Computed values

1. trigonal CsInVCl₆(11-20) surface (P312, No. 149), d_slab = 6.5 Å: HISS (remark: not the ground state) conduction band minimum below the vacuum level 3.37 eV
2. BiSb2GaSe6 (Cm), sheet, 2 layers: HSE06 (remark: doubtful) conduction band minimum below the vacuum level 4.91 eV
3. rhombohedral CsSrBr₃ (cesium strontium bromide) (R-3, No. 148), (10-11) surface plane, d_slab = 13.4 Å: PBEsol conduction band minimum below the vacuum level 1.87 eV
4. orthorhombic SnO (tin monoxide) (P2₁2₁2₁, No. 19), (010) surface plane, d_slab = 5.4 Å: sX-LDA conduction band minimum below the vacuum level 3.21 eV [measured: SnO (P4/nmm): electron affinity = 3.8 eV (printed film about 4 nm thick, UPS)]
5. monoclinic InMnI₃(001) surface (C2/m, No. 12), d_slab = 10.6 Å: r2SCAN (remark: not the ground state) conduction band minimum below the vacuum level 3.65 eV
6. monoclinic CaMg₅Se₆(010) surface (C2/m, No. 12), d_slab = 17.6 Å: HSE06 conduction band minimum below the vacuum level 3.72 eV
7. SnFBr (P21/m), sheet, 3 layers: LDA conduction band minimum below the vacuum level 2.63 eV
8. rhombohedral KInSbH(11-20) surface (R3m, No. 160), d_slab = 13.6 Å: r2SCAN conduction band minimum below the vacuum level 2.66 eV
9. triclinic BaVSn₂F₈(010) surface (P-1, No. 2), d_slab = 5.5 Å: HSE06 conduction band minimum below the vacuum level 1.86 eV
10. In₃SeF₇, neutral F vacancy (V_F) (site 1 of 3) in a sheet, 33-atom host supercell: HISS (remark: doubtful) conduction band minimum below the vacuum level 3.95 eV
11. MgIn8 (I4/mmm), (001) surface, 7.3 Å film: HSE06 (remark: doubtful) conduction band minimum below the vacuum level 3.78 eV
12. tetragonal CaBiO₂I(100) surface (I4mm, No. 107), d_slab = 6.0 Å: PBEsol conduction band minimum below the vacuum level 3.65 eV
13. orthorhombic AuHS (Aem2, No. 39), nanosheet, layer count 2: LDA conduction band minimum below the vacuum level 3.06 eV
14. ZrTi2SnSe8 (P2/m), sheet, 1 layer: r2SCAN+D3(BJ) conduction band minimum below the vacuum level 5.76 eV
15. Ag2SeO4 (Fddd), (001) surface, 15.7 Å film: HISS conduction band minimum below the vacuum level 4.59 eV
16. monoclinic CuAlSTe(010) surface (Cc, No. 9), d_slab = 11.9 Å: PBEsol conduction band minimum below the vacuum level 4.37 eV